DFT results

Within r2SCAN+rVV10, ScCsP2Se7 [C2, no. 5] is found to have a quadrupole coupling size (Sc) of 6.15 MHz, a highest NQR line (Sc) of 1.26 MHz, a field gradient Vzz (P) of 2.59 ×10²¹ V/m² and a field gradient's asymmetry (P) of 0.13.

PtZnO3 [R-3, no. 148] was studied in DFT (r2SCAN), where its quadrupole coupling size (O) equals 7.38 MHz and its highest NQR line (O) equals 2.18 MHz.

Within DFT (r2SCAN), BiSbO4 [Cmcm] is found to have a quadrupole coupling size (Sb) of 45.3 MHz and a highest NQR line (Sb) of 12.8 MHz.

Within r2SCAN+rVV10, LaZrTe3 [C2/m] is found to have a quadrupole coupling size (Zr) of 21.0 MHz and a highest NQR line (Zr) of 6.16 MHz.